DFT results

Sn2SiS4 (P2/c) by r2SCAN+rVV10, averaged at 300 K -> average hole effective mass 0.28 m_e
Ti3Sr2Ba2GeO12 (Pn-3m) by r2SCAN meta-GGA -> shear modulus G 106 GPa, Young's modulus 260 GPa
Hg3O6S (R3m) by r2SCAN+rVV10 -> crystal density 8.16 g cm⁻³, E_coh per atom 3.14 eV atom⁻¹ [measured: Hg3O6S (P3121): density = 8.52 g/cm³ (X-ray)]
In7Ir2Ca (I4/mmm) by r2SCAN meta-GGA -> volume per atom 22.8 Å3/atom
Ga2S3 (R-3m) by r2SCAN+rVV10 -> lowest optic-mode frequency ω_opt,min -175 cm^-1, wavenumber of the highest vibrational mode at the Brillouin zone center with TO–LO splitting 351 cm^-1
RbCsSiSe3 (C2/m), temperature: 300 by Boltzmann equation in PET-MAD, on a structure that the potential relaxed and DFT didn't -> mean LTC at 300 K (phonon Boltzmann equation, machine-learned force field) 0.43 W m⁻¹ K⁻¹, largest principal value of the lattice thermal conductivity tensor at 300 K (machine learning interatomic potential, phonon BTE) 0.54 W m⁻¹ K⁻¹, lattice thermal conductivity along the least conductive direction at 300 K (BTE, machine-learned potential) 0.31 W m⁻¹ K⁻¹, lattice thermal conductivity anisotropy ratio κ_max/κ_min at 300 K (BTE, machine-learned potential) 1.78, average lattice thermal conductivity without isotope scattering at 300 K from the Boltzmann transport equation with a machine-learned interatomic potential 0.43 W m⁻¹ K⁻¹, phonon ⟨Γ/ω⟩ at 300 K (MLIP, BTE) 7.2 %
Ti2LaO5F (P1) by GGA-PBEsol -> net spin moment 0.00 μB per atom
YLiSe2 (P3m1) by HSE06 hybrid DFT -> calculated minimum vertical gap between the valence and conduction bands 1.92 eV